[r²SCAN+rVV10 on rescaled r²SCAN geometries] cobalt monosilicide (CoSi) [P2₁3], bound I–vacancy pair, with the vacancy on the Co site,, I next to 6 Co and 7 Si, one Si atom moved from its own site to a site of Co (remark: not checked against measurements; the small cell strains the interstitial, raising its energy): binding energy of interstitial I to the vacancy (positive if they attract, without zero-point energy) = 3.68 eV, binding energy of interstitial I to the vacancy (positive if they attract, with zero-point energy from r2SCAN) = 3.68 eV
[RPBE on rescaled r²SCAN geometries] dititanium nitride (Ti₂N) [P4₂/mnm], bound I–vacancy pair, with the vacancy on the Ti site,, I next to 8 Ti and 2 N, host N displaced off the lattice sites (remark: not checked against measurements; the lowest interstitial has a host atom off its site, which may take a high barrier to reach; in the undisturbed crystal it would dissolve less, bind to vacancies more strongly and perhaps move faster; the small cell strains the interstitial, raising its energy): binding energy of interstitial I to the vacancy (positive if they attract, without zero-point energy) = 5.17 eV, binding energy of interstitial I to the vacancy (positive if they attract, with zero-point energy from r2SCAN) = 5.18 eV
[r2SCAN] hafnium nitride (HfN) [Fm3̄m], bound I–vacancy pair, with the vacancy on the Hf site,, I next to 6 N and 12 Hf (remark: not checked against measurements; the lowest interstitial has a host atom off its site, which may take a high barrier to reach; the small cell strains the interstitial, raising its energy): binding energy of interstitial I to the vacancy (positive if they attract, without zero-point energy) = 6.93 eV, binding energy of interstitial I to the vacancy (positive if they attract, with zero-point energy) = 6.95 eV
[r2SCAN] IrAl [Pm3̄m], bound I–vacancy pair, with the vacancy on the Ir site,, I next to 8 Al and 6 Ir (remark: not checked against measurements; the real crystal is probably full of vacancies, unlike this ideal one; the small cell strains the interstitial, raising its energy): binding energy of interstitial I to the vacancy (positive if they attract, without zero-point energy) = 6.35 eV, binding energy of interstitial I to the vacancy (positive if they attract, with zero-point energy) = 6.36 eV